First-principles data

## ScIrO4 (No. 13)
r²SCAN results
E_f: -2.01 eV atom⁻¹

## (011) Zr3Mn4Si4 surface (No. 71)
r²SCAN results
workfunction: 3.45 eV

## Li6Al (No. 166)
r²SCAN results
rigidity modulus: 9 GPa
modulus of elasticity: 23 GPa

## (100) Ag2SnSe2S surface (No. 36)
the study of adsorption in HSE06 (starting from r2SCAN+rVV10's structures) results
E_ad of H using HSE06: 0.98 eV